First-principles data

Crystal & Symmetry & System & Functional & Remark & Result \\
\hline
zircon (O$_{4}$SiZr) & - & Y$_{Zr}$, charge state 0, total spin 1/2, approximate point group C1 & PBEsol on HSE06 geometries & the defect's images may have set the spin's place & spin population summed over all O atoms 1.03 electrons; spin population summed over all Si atoms -0.01 electrons; spin population summed over all Y atoms 0.00 electrons; spin population summed over all Zr atoms -0.02 electrons \\
monoclinic ZrO2 & P21/c & Ru on Zr's site, charge +1, spin 3/2, about C1 symmetry & r2SCAN on HSE06 geometries & - & spin population summed over all O atoms 0.90 electrons; spin population summed over all Ru atoms 2.06 electrons; spin population summed over all Zr atoms 0.05 electrons \\
α-quartz O$_{2}$Si & P3$_{2}$21 & P$_{Si}$–Sn$_{Si}$ complex, charge state 0, total spin 1/2, approximate point group C1 & hybrid DFT (HSE06) & - & spin population summed over all O atoms 0.51 electrons; spin population summed over all P atoms 0.01 electrons; spin population summed over all Si atoms 0.01 electrons; spin population summed over all Sn atoms 0.48 electrons \\
rutile TiO2 & P42/mnm & Pt on Ti's site, charge +2, spin 1, about C1 symmetry & PBEsol on HSE06 geometries & - & spin population summed over all O atoms 1.55 electrons; spin population summed over all Pt atoms 0.51 electrons; spin population summed over all Ti atoms -0.06 electrons \\
wurtzite ZnO & P63mc & Rh on Zn's site, charge +2, spin 1/2, about Cs symmetry & hybrid DFT (HSE06) & - & spin population summed over all O atoms 0.35 electrons; spin population summed over all Rh atoms 0.63 electrons; spin population summed over all Zn atoms 0.03 electrons \\